Calculated properties

Q: What does HSE give for SnGe3Pb8 (P3m1) (remark: doubtful: it includes the strain energy of another functional's geometry)?
A: The formation energy is 0.26 eV/atom.

Task: estimate the GGA-PBEsol result for full-Heusler AuBa2Sb.
Answer: formation energy -0.93 eV/atom